{"formula": "UMo26", "sg": "Im-3m", "case": "dilute U solute", "xc": "r2SCAN", "impurity solution enthalpy [eV]": 0.90, "dopant solution energy at the solubility limit [eV]": 0.90, "solute misfit volume ΔV [Å³]": 3.7, "binding energy E_bind between a dopant atom and a vacancy [eV]": 0.58}